formula, space group, case, functional, remark, isotropic component of the ¹⁷⁷Hf hyperfine tensor [MHz], axial hyperfine constant b of hafnium-177 with A∥ = a + 2b [MHz]
HfZrO4, Pc, "N on O's site, polar orthorhombic phase, Hf and Zr in alternate (001) planes, charge 0, spin 1/2, on the O site with 2 Hf and 1 Zr at a mean 2.11 Å, about C1 symmetry, nucleus: Hf with 1 N at 2.10 Å and 6 O at 2.11 to 2.24 Å, 2.1 Å from the atom with the most spin", r2SCAN on HSE06 geometries, this charge is never the stable one; the isotropic part lacks core polarization, -29.6, 0.61
polar orthorhombic hafnium oxide, Pca2_1, "carbon on the oxygen site, charge -1, spin 1/2, on the O site with 4 Hf at a mean 2.18 Å, about C1 symmetry, nucleus: Hf with 6 O at 2.04 to 2.28 Å and 1 C at 2.19 Å, 2.19 Å from the atom with the most spin", PBEsol on HSE06 geometries, the electron may be partly the host's own; the isotropic part lacks core polarization, 49.1, 6.97
zircon-type hafnium silicate, -, "vacant silicon site, charge -1, spin 1/2, about C1 symmetry, nucleus: Hf with 8 O at 2.08 to 2.26 Å, 3.08 Å from the atom with the most spin", HSE, the isotropic part lacks core polarization, -4.60, 0.53